DFT results

| crystal | space group | system | method | remark | result |
|---|---|---|---|---|---|
| monoclinic MgCd$_2$ZnO$_4$ | P2/m | - | r2SCAN | - | calculated widest gap near the Fermi level 0.985 eV; calculated gap between filled and empty levels 0.985 eV |
| monoclinic Sc$_8$GaB$_{18}$ | C2/c | middle pair | PET-OMAD-S (machine-learned potential) | - | interaction energy of the pair (negative for attraction) 0.069 eV |
| cubic Zn$_3$PbS$_4$ | Pm$\bar{3}$m | - | r2SCAN | - | density of states within about 0.4 eV of the Fermi level 0.143 states/eV per atom |
| cubic LiPd$_2$ | Fd$\bar{3}$m | neutral Pd antisite on the Li site (Pd$_{\mathrm{Li}}$), 24-atom cell, Li-rich | LAK | doubtful: it includes the strain energy of another functional's geometry | formation energy 1.27 eV |
| rhombohedral molybdenum disulfide | - | Ge atom occupying a Mo lattice site (Ge$_{\mathrm{Mo}}$), 1 in 16 | sX-LDA | - | calculated gap between filled and empty levels 0.479 eV; largest spin moment on one atom 0.384 μB |
| NiGe | - | (10-10) film, about 10 Å thick, with Pd for the outermost Ni | MGGAC | - | work function 4.76 eV |
| hexagonal Zr$_3$Ir$_2$AuAl$_3$ | P$\bar{6}$2m | (10$\bar{1}$0) surface, 18.9 Å film | PET-MAD-S 1.6 (machine-learned potential) | - | surface energy 2.23 J/m² |
| hexagonal Zr$_3$PtPd$_2$Al$_3$ | P$\bar{6}$2m | - | HISS | - | density of states within about 0.2 eV of the Fermi level 0.461 states/eV per atom |
| tetragonal Al$_2$Se$_2$Te | I4$_1$md | S atom occupying a Te lattice site (S$_{\mathrm{Te}}$), 1 in 8 | PBEsol | - | calculated widest gap near the Fermi level 2.348 eV; calculated gap between filled and empty levels 2.348 eV |
| orthorhombic Ti$_5$Ge$_2$Si | Fmmm | neutral Ge vacancy (V$_{\mathrm{Ge}}$), 32-atom cell | HSE03 | - | density of states within about 0.4 eV of the Fermi level 0.884 states/eV per atom |
| LiVF6 | C2/m | (010) surface, 10.8 Å film | r2SCAN | - | ionization energy 10.01 eV |
| tetragonal Zr$_2$PdAu | P4/mmm | Cd atom occupying an Au lattice site (Cd$_{\mathrm{Au}}$), 1 in 8 | r2SCAN | - | substitution energy 0.99 eV |